{"formula": "loss of H⁻ from IrH3 on gas-phase electron attachment to leave neutral IrH2", "xc": "B2GP-PLYP-D3(BJ)//ωB97X-D3(BJ)", "remark": "not checked against measurements", "thermochemical threshold at 0 K [eV]": 2.62}
{"formula": "gas-phase dissociative ionization e⁻ + Fe(C2Me2)(CO)3 → Fe(CO)3⁺ + MeC≡CMe + 2 e⁻", "case": "C2Me2: 2-butyne", "xc": "B2GP-PLYP-D3(BJ)//ωB97X-D3(BJ)", "remark": "not checked against measurements", "thermochemical threshold at 0 K [eV]": 10.23}
{"formula": "Na2Si2O5 in the amorphous state", "case": "reaction Si-O + H2O → Si-OH + H-O of one molecule with one Si-O bond, reaction at Si in 4-fold O coordination, cleaving a representative 1.63 Å bond to O that is linked to 2 Si and 1 Na at 117° and 122° to the cleaved bond", "xc": "r2SCAN+rVV10", "remark": "a learned potential made the glass; other bonds change too; the highest of 2 saddles; rough, as the saddle's unstable mode wasn't resolved; a higher saddle may lie on the way", "change in zero-point energy from the isolated gas molecule and empty glass to the transition state [eV]": 0.09}
{"formula": "gallium phosphide", "sg": "No. 216", "case": "Si on Ga's site at the antiphase boundary on (110), after in-plane rigid-body translation from the ideal structure, charge state +1, relative to the same site in the bulk", "xc": "PBEsol on rescaled r2SCAN geometries (VASP)", "remark": "not checked against measurements; the reference site may not be converged", "site energy at 0.9 Å from the fault center with 3 P and 1 Ga neighbors [eV]": -0.087, "E_seg (2.9 Å from the fault midplane, coordinated by 4 P) [eV]": 0.117}
{"formula": "C4RhSc3", "sg": "No. 71", "case": "structure optimized with r2SCAN, axes chosen so that c > b > a", "xc": "LAK + Boltzmann transport with a constant mean free path", "remark": "not checked against measurements; the lattice has imaginary phonons at 295 K in one or more functionals", "transverse orbital magnetoresistance Δρ/ρ at Bλ = 100 T nm (averaged over three axes) [%]": 0.64, "transverse orbital magnetoresistance Δρ/ρ at Bλ = 1000 T nm (averaged over three axes) [%]": 26, "three-axis-averaged longitudinal orbital magnetoresistance at Bλ = 100 T·nm [%]": 0.17, "three-axis-averaged longitudinal orbital magnetoresistance at Bλ = 1000 T·nm [%]": 4.1}
{"formula": "aqueous half-reaction [Sn(C2O4)(OH)4]²⁻ + 2 H⁺ + 2 e⁻ ⇌ [Sn(C2O4)(OH)2]²⁻ + 2 H2O", "case": "ligand, in any protonation state: oxalate", "xc": "LC-ωPBE-D3(BJ)/SMD//B3LYP-D4 with no outer waters", "remark": "the same calculation in ωB97M-V/SMD missed its lab check; the method's mean absolute error on like measurements is 0.44 V", "standard reduction potential vs. SHE [V]": -0.06}
{"formula": "zinc telluride", "case": "H substitutional on Te", "xc": "r2SCAN+rVV10", "QTAIM charge of the H atom with the defect in the +1 charge state [e]": -0.43, "QTAIM charge of the H atom with the defect in the -1 charge state [e]": -0.42, "QTAIM charge of the H atom with the defect in the -2 charge state [e]": -0.40}
{"formula": "amorphous SiO2 with 4.1 OH per nm²", "case": "reaction O-H* + Ru(chd)(CO)3 → O-Ru(CO)3(chd·H)* (Ru(chd)(CO)3 = tricarbonyl(1,3-cyclohexadiene)ruthenium) at a full inhibitor layer of (dimethylamino)trimethylsilane (bound by SiMe3(NMe2) + H* → SiC3H9* + C2H7N; 2.8 per nm²), less one molecule per cell,, 1.45 nm² cell, gas at 10 Pa", "xc": "transition-state theory on r2SCAN+rVV10", "remark": "not checked against measurements; one patch of a glass that a learned potential made; the product can fall back, so it assumes a further step that takes 1 s; the slab has a lower form; with estimated vibrations", "log10(r_net / s⁻¹) per site at 150 °C, competing reactions neglected": -15.9, "log10(r_net / s⁻¹) per site at 250 °C, competing reactions neglected": -15.4, "log10(r_net / s⁻¹) per site at 350 °C, competing reactions neglected": -15.4}
{"formula": "vacancy–impurity complex Al_B–V_N in 2D h-BN (free-standing monolayer)", "xc": "HSE", "remark": "not checked against measurements", "formation energy when neutral (from fcc Al, α-B and N2 gas) [eV]": 7.58}
{"formula": "gas-phase reaction ZnH(NHtBu) → Zn + tBuNH2", "xc": "transition-state theory on r2SCAN-D4//PBE0-D3(BJ)", "remark": "not checked against measurements", "log10[k∞(200 °C)/s⁻¹]": -13.4, "log10[k∞(300 °C)/s⁻¹]": -8.7, "log10[k∞(400 °C)/s⁻¹]": -5.4}
{"formula": "indium antimonide", "case": "C substitutional on In", "xc": "HSE", "remark": "this charge state isn't settled", "r_min(C–Sb), charge state q = +1 [Å]": 2.31, "displacement of C from the lattice site in charge state +1 [Å]": 0.05}
{"formula": "reaction Pt(CH3)3Cp(g) + 2 SiH3Cl(g) → PtSi(s) + CpH(g) + SiCl2(g) + 3/2 C2H4(g) + 4 H2(g)", "xc": "RPBE//rev-vdW-DF2", "remark": "this method missed its lab check, putting depositions too far uphill", "ΔE_elec of reaction [eV]": 0.05, "reaction free energy at 200 °C with each gas at 1 bar [eV]": -2.98, "reaction free energy at 300 °C with each gas at 1 bar [eV]": -3.52, "reaction free energy at 400 °C with each gas at 1 bar [eV]": -4.06}
{"formula": "bare Ru(0001)", "case": "etch step CCl4(g) → CCl3 (on 2 Ru) + Cl (on 3 Ru), where the CCl3 is held only through its Cl, with no bond from its C to the surface (CCl4 breaking its C-Cl bond), 1.01 nm² cell", "xc": "r2SCAN+rVV10", "remark": "not checked against measurements; a far lower form of the product probably exists", "reaction energy ΔE_r from the isolated reactants to the product [eV]": -2.62}
{"formula": "fully H-covered Si(110) surface (one terminal H per first-layer Si)", "case": "band of the bend of SiH bonded to three Si (10 modes per cell) at the reacting site before the step Si-H* + MoO2Cl2 → Si-MoO2Cl* + HCl, lateral cell size 1.3 nm²", "xc": "r2SCAN+rVV10", "intensity-weighted band center in the harmonic approximation [cm-1]": 626, "harmonic wavenumber ν̃ of the deuterated analogue (D instead of H) [cm-1]": 467}
{"formula": "AsH3/hydroxylated anatase TiO2(001), terminal OH density 4.7 nm⁻²", "case": "not dissociated, surface concentration 0.78E14 cm-2", "xc": "r2SCAN+rVV10", "remark": "the real surface's reconstruction is left out", "min. nonbonded d(As···H), As in adsorbate, H in surface [Å]": 2.40, "largest Δr(As–H) upon adsorption [Å]": -0.009}
{"formula": "gas-phase dissociative ionization e⁻ + BMe3(NH3) → BMe2(NH3)⁺ + CH3 + 2 e⁻", "xc": "r2SCAN-D4//ωB97X-D3(BJ)", "remark": "not checked against measurements", "thermochemical threshold at 0 K [eV]": 8.45}
{"formula": "Er-doped wurtzite AlN with Er on 4.17% of cation sites", "case": "fully relaxed, single Al46Er2N48 SQS", "xc": "r2SCAN+rVV10", "remark": "not checked against measurements", "a-axis lattice parameter [Å]": 3.131, "lattice parameter c [Å]": 5.001}
{"formula": "single In adatom supported on a MoS2 monolayer sheet", "xc": "transition-state theory on rev-vdW-DF2 with r2SCAN+rVV10's prefactor", "remark": "the same calculation in r2SCAN+rVV10 missed its lab check on barriers; the program warned about an electronic state; only a scale, as the barrier is under 3 kT", "rate constant k_hop(25 °C) per path, easiest direction [s⁻¹]": 1.4e+11, "rate constant k_hop(100 °C) per path, easiest direction [s⁻¹]": 2.4e+11, "rate constant k_hop(250 °C) per path, easiest direction [s⁻¹]": 4.4e+11, "rate constant k_hop(400 °C) per path, easiest direction [s⁻¹]": 6.1e+11}
{"formula": "surface step Al(Me-amd)(C2H5)2(ads) → Al(Me-amd)(C2H5)(ads) + C2H5(ads) on the Al/Co termination of CoAl(110)", "case": "Me-amd: N,N'-dimethylacetamidinate", "xc": "r2SCAN+rVV10//rev-vdW-DF2", "remark": "this method puts whole depositions too far uphill; the slab's lower magnetic state isn't used", "reaction energy relative to isolated adsorbed species, without coadsorbate interactions [eV]": -0.60}
{"formula": "gaseous GaClI2", "case": "name: chlorodiiodogallium", "xc": "CCSD(T)//ωB97X-D3(BJ)", "remark": "not checked against measurements", "adiabatic ionisation potential (AIP) [eV]": 9.63, "adiabatic electron affinity [eV]": 2.03}
{"formula": "zinc selenide", "case": "Cu substitutional on Zn, at the chemical-potential limit giving the lowest formation energy, Δμ(Cu) = -0.41 eV, Δμ(Zn) = -1.7 eV (elemental references)", "xc": "r2SCAN with HSE06 band edges + a polaron self-interaction correction", "remark": "not checked against measurements", "defect formation energy ΔH_D,q (q = 0, E_F = E_V) [eV]": 0.29}
{"formula": "H-covered W(110) at a coverage of 7.1 H atoms/nm², starting from the clean surface", "case": "reaction 1/2 H2(g) → H(surface), lateral cell area of 0.85 nm²", "xc": "rev-vdW-DF2//r2SCAN+rVV10", "remark": "r2SCAN+rVV10 missed its lab check", "mean reaction energy between zero coverage and this coverage [eV]": -0.72, "average reaction energy from 4.7 per nm² to this coverage [eV]": -0.71}
{"formula": "thermal ALD of Ni2Si on Ni-terminated δ-Ni2Si(100) (axes b < a < c) from Ni(iPr-dad)2, then SiH4, then H2", "case": "doses: 10 Pa for 2 s then 100 Pa for 10 s then 100 Pa for 10 s, with 5 s purges, iPr-dad: 1,4-diisopropyl-1,4-diazabutadiene", "xc": "a mean-field microkinetic model on r2SCAN+rVV10//rev-vdW-DF2 (worse than guessing on published processes)", "remark": "this model missed its lab check; growth from the precursor alone may be false; the model has no sink for the precursor's carbon, so any that stays limits growth; saturation is unsure, as dense layers rebuild the surface; unlimited, CVD-like growth from an endless supply of gas, off the film's composition, with solid C favoured; the precursor alone deposits more if its residues can form a compound; may be a numerical spike", "net growth per cycle (GPC) of Ni at 300 °C [atoms/nm²]": 3.1, "net growth per cycle (GPC) of Si at 300 °C [atoms/nm²]": 6.1}
{"formula": "the gas-phase dissociation PCl2(NHMe) → PCl(NHMe) + Cl", "xc": "CCSD(T)//ωB97X-D3(BJ)", "remark": "not checked against measurements", "BDE at 0 K [eV]": 3.49}
{"formula": "N_O in amorphous In-Ga-Zn-O (In:Ga:Zn = 2:2:1)", "case": "O site originally coordinated by two Ga at 1.86 and 1.92 Å and one In at 2.17 Å", "xc": "HSE", "remark": "a learned potential made the glass; not checked against measurements, and a related check on crystals missed; a single hole may be bound too weakly; one site in one model", "(+1/0) defect level below the bottom of the conduction band [eV]": 1.20, "(0/-1) defect level below the bottom of the conduction band [eV]": 1.02, "(+1/0) defect level above the top of the valence band [eV]": 1.27, "(0/-1) defect level above the top of the valence band [eV]": 1.46}
{"formula": "a-In–Ga–Zn–O with cation ratio In:Ga:Zn = 1:3:6", "case": "metal with a share of the trapped electrons at an O vacancy holding one H (charge -1; with two electrons trapped on metals)", "xc": "HSE06 on r2SCAN geometries", "remark": "such values missed their lab check; a learned potential made the glass; most sites may ionize in a larger cell; some sites include a lasting rearrangement of the glass; most sites are probably less stable than at charge +1", "mean absolute ⁶⁷Zn quadrupolar coupling constant C_Q over 9 sites where that atom is Zn [MHz]": 29.7, "⁶⁷Zn C_Q magnitude (min of 9 Zn sites) [MHz]": 9.5, "largest absolute ⁶⁷Zn quadrupole coupling constant C_Q among 9 sites occupied by Zn [MHz]": 50.9, "1σ width of the distribution of zinc-67 quadrupolar coupling (C_Q) magnitudes over 9 Zn sites [MHz]": 14.7}
{"formula": "gas-phase reaction BiMe2(OSiMe3) → BiMe2 + OSiMe3", "xc": "a collision-limit estimate on PBE0-D3(BJ)", "remark": "not checked against measurements", "log10 of the upper-bound first-order rate constant (s⁻¹) in the high-pressure limit at 200 °C": -15.2, "log10 of the upper-bound first-order rate constant (s⁻¹) in the high-pressure limit at 300 °C": -9.2, "log10 of the upper-bound first-order rate constant (s⁻¹) in the high-pressure limit at 400 °C": -5.0}
{"formula": "Co at the Cu(111)/Ru(0001) coincidence interface", "case": "substituting on the most open Cu site, one solute atom per 0.72 nm², matched at 13:12 surface cells, rotated by 16.1°, Ru strained by -2.7% and -2.7%", "xc": "r²SCAN", "remark": "not checked against measurements; an idealized interface, with no sites tried inside the Ru", "dopant or impurity segregation energy, bulk Cu substitutional site as zero (negative if trapped) [eV]": -0.13}
{"formula": "a-In–Ga–Zn–O with cation ratio In:Ga:Zn = 1:2:1", "case": "O atom (bonded to 2 Ga and 1 Zn; 3.67 Å from the defect) at interstitial H (charge +1; as a hydroxyl; nearest metals Ga at 2.5 Å, Ga at 2.5 Å, In at 2.6 Å, Ga at 2.9 Å and Ga at 3.3 Å)", "xc": "HSE06 on r2SCAN geometries", "remark": "such values missed their lab check; a learned potential made the glass", "¹⁷O quadrupolar coupling constant C_Q [MHz]": 5.14}
{"formula": "tetragonal (P42/nmc) Hf0.5Zr0.5O2 with Ce on 37.5% of the cation sites", "case": "stress-free, one quasi-random Ce12Hf10Zr10O64 cell", "xc": "r2SCAN+rVV10", "effective coordination number of oxygen": 3.5, "mean O bond length [Å]": 2.212}
{"formula": "silver", "sg": "No. 225", "case": "interstitial F at the intrinsic stacking fault on (111)", "xc": "RPBE on rescaled r2SCAN geometries (VASP)", "remark": "not checked against measurements", "segregation energy at the lowest-energy site in the fault (negative = bound) [eV]": -0.112}
{"formula": "gas-phase reaction MoO2Br → MoO2 + Br", "xc": "CCSD(T)//PBE0-D3(BJ)", "remark": "not checked against measurements; a large T1 diagnostic", "reaction enthalpy at 298 K [kJ/mol]": 384.4}